DFT-r2SCAN run on FeCoB2 (Pmc21) (remark: the magnetic order is undecided) finished: largest atomic magnetic moment = 1.76 Bohr magnetons, magnetization = 0.00 T, abs((N_↑ − N_↓)/(N_↑ + N_↓)) at EF = 0.00 %, energetic preference for ferromagnetism over the lowest-lying alternative ordering = -3 meV per magnetic atom
DFT-r2SCAN run on Nb3Mo3Al2 (#155) finished: elongation of the equilibrium crystal shape = 1, particle flatness (Wulff model) = 1, area-averaged γ of the equilibrium crystal shape (ECS) = 2.55 J m-2, formation energy ΔEf for a 5 nm crystallite = 0.061 eV/atom, degree of sphericity of the equilibrium crystal habit = 0.98
r²SCAN, for its lowest face run on Ba3Fe2O6 (#139) finished: surface energy = 0.43 J m-2, ionization potential of the surface = 3.27 eV
DFT-r2SCAN run on (010)-oriented La3B2N5 surface (#14) finished: valence band maximum below the vacuum level = 3.31 eV